Computed values

Calculations on a dangling Si orbital (three Si back-bond partners) close to the boundary between a nitrided SiO2 dielectric and (001)-oriented Si (in the silicon, 1.4 Å away from interface 1) with r²SCAN (remark: one site in one model; one charge is only metastable; the same calculation in HSE06 failed its lab check) yield a thermodynamic transition level ε(+1/0) relative to the Si valence band maximum of -0.33 eV. With HISS, we obtain for a silicon vacancy close to the Si(001)/Si3N4 interface (3.8 Å into Si from interface 2, 4-fold Si-coordinated site) (remark: one site in one model; includes a wider rearrangement of the stack; not converged with the cell's size; the same calculation in HSE06 missed its lab check) a thermodynamic transition level ε(+1/0) relative to the Si valence band maximum of 0.14 eV. With HSE, we obtain for an N vacancy near the interface of Si4O5N2 on Si(001) (2.1 Å into the amorphous Si4O5N2 from interface 1, at a site bonded to 3 Si) (remark: one site in one model; the defect moves or rebonds away from this site; not converged with the cell's size; this method missed its lab check) a thermodynamic transition level ε(+1/0) relative to the Si valence band maximum of 0.69 eV, a trap level depth Ec − Et for the +1/0 transition, relative to Ec of silicon of 0.43 eV, a +1/0 CTL referenced to the VBM of amorphous Si4O5N2 of 3.12 eV and a trap level (+1/0) below EC of a-Si4O5N2 of 2.88 eV.